Calculated properties

Calculations on Sr5As3O12F (P6_3/m) with r2SCAN meta-GGA yield a net magnetic moment μ of 0.0 μB/atom.

Calculations on ScGeO (P4/nmm) with r2SCAN meta-GGA yield a G of 26 GPa and a modulus of elasticity of 71 GPa.

Calculations on Cd3ZnS4 (cadmium zinc sulfide) (P-43m) with r2SCAN meta-GGA yield a λ (r2SCAN, 0.05 holes/atom) of 0.121, a r2SCAN logarithmically averaged phonon energy ħω_log at a doping of 0.05 holes per atom of 9.9 meV, a r2SCAN superconducting transition temperature from anisotropic theory with 0.05 holes per atom of 0.0 K and a r2SCAN superconducting transition temperature at a doping of 0.05 holes per atom of 0.0 K.

Calculations on pyrite-type gold diantimonide with Eliashberg theory (on r2SCAN's linear response, with PBEsol's spin-orbit correction) yield a Sommerfeld constant from r2SCAN with any spin-orbit coupling correction included of 3.86 mJ/(mol K²), a superconducting transition temperature from anisotropic Eliashberg theory in r2SCAN, including any correction for spin-orbit coupling of 0.2 K, an electron-phonon coupling constant λ of 0.40, a Tc from the isotropic Eliashberg equations using r2SCAN with any SOC correction applied of 0.2 K, a clean-limit London penetration depth (r2SCAN, with any spin-orbit correction) of 50 nm and a r2SCAN superconducting coherence length in the clean limit, including any spin-orbit correction of 4287 nm.

With r2SCAN, quasi-harmonic to first order, we obtain for Th2S3-type Ti2O3 (Pnma) a mean linear thermal expansion coefficient at 300 K from r2SCAN of 7.4 10⁻⁶/K, a mean linear CTE (300–1000 K, r2SCAN) of 9.2 10⁻⁶/K, a mode-averaged Grüneisen parameter at 300 K calculated with the r²SCAN functional of 1.68 and a (∂P/∂T)_V at 300 K (r2SCAN) of 5.54 MPa/K. As measured, Ti2O3 (R-3c) has a linear thermal expansion coefficient of 26 10⁻⁶/K (along c, 283 to 333 K) and a Grüneisen parameter of 1.13.

With HSE06, on the structure from r2SCAN+U, we obtain for Cu3MgV4O14 (P1) a high-frequency relative permittivity of 3.85.

With rev-vdW-DF2, we obtain for α-germanium(II) selenide a net magnetic moment μ of 0.0 μB/atom.

Calculations on KSbB2O6 (Cc) with HSE06 hybrid DFT yield a calculated direct band gap of 5.30 eV, a calculated band gap with SOC of 4.99 eV, a calculated density of 3.69 g/cm^3 and an energy relative to competing phases of -1 meV per atom.

With HSE06 hybrid DFT, we obtain for NaTlNiF6 (sodium thallium nickel fluoride) (P-31c) (remark: the magnetic order is undecided) a maximum local magnetic moment of 1.76 Bohr magnetons, a μ0M of 0.18 T and a magnetic energy difference ΔE = E_other − EFM (lowest-energy other order) of 0.0 meV per magnetic atom.

Calculations on AgZrF6 (silver zirconium fluoride) (I4/m) with HSE06 hybrid DFT (remark: the magnetic order is undecided) yield a maximum local magnetic moment of 0.69 Bohr magnetons and a μ0M of 0.00 T.

With r2SCAN+U, with HSE06's ε∞, we obtain for inverse trirutile WCr2O6 a frequency of the highest optical mode at the Γ point (LO–TO splitting included) of 861 cm^-1 and a zero-frequency birefringence of 0.324.

With r2SCAN+rVV10, we obtain for Bi4TeS5 (C2/m) a min. optical phonon freq. of 10 cm^-1 and a frequency of the highest optical mode at the Γ point (LO–TO splitting included) of 284 cm^-1.